First-principles data

r2SCAN's bands fitted to HSE06's (with spin-orbit coupling) run on RbKPtTe2 in Imm2, temperature: 300, bands: hse06, carriers: holes, doping: 19 finished: bandgap of the input band structure (HSE06 with SOC) = 1.47 eV
r2SCAN's bands fitted to HSE06's (with spin-orbit coupling) run on Ba2ZnS3 in Pnma, temperature: 300, bands: hse06, carriers: holes, doping: 19 finished: bandgap of the input band structure (HSE06 with SOC) = 2.91 eV
r2SCAN's bands fitted to HSE06's (with spin-orbit coupling) run on orthorhombic silicon diphosphide in Pbam, temperature: 300, bands: hse06, carriers: holes, doping: 19 finished: bandgap of the input band structure (HSE06 with SOC) = 2.03 eV
r2SCAN's bands fitted to HSE06's (with spin-orbit coupling) run on KNa₂Cu₃As₂ in R3̄m, temperature: 600, bands: hse06, carriers: electrons, doping: 20 finished: bandgap of the input band structure (HSE06 with SOC) = 1.19 eV
r2SCAN's bands fitted to HSE06's (with spin-orbit coupling) run on TeO2 in P21/c, temperature: 300, bands: hse06, carriers: holes, doping: 19 finished: bandgap of the input band structure (HSE06 with SOC) = 3.43 eV
r2SCAN's bands fitted to HSE06's (with spin-orbit coupling) run on BaMg2Bi2 in P-3m1, temperature: 300, bands: hse06, carriers: electrons, doping: 19 finished: bandgap of the input band structure (HSE06 with SOC) = 0.44 eV
r2SCAN's bands fitted to HSE06's (with spin-orbit coupling) run on CsBi₂Br₇ in P1̄ finished: bandgap of the input band structure (HSE06 with SOC) = 2.82 eV
r2SCAN's bands fitted to HSE06's (with spin-orbit coupling) run on CsLuCdTe₃ in Cmcm, temperature: 300, bands: hse06, carriers: electrons, doping: 19 finished: bandgap of the input band structure (HSE06 with SOC) = 1.92 eV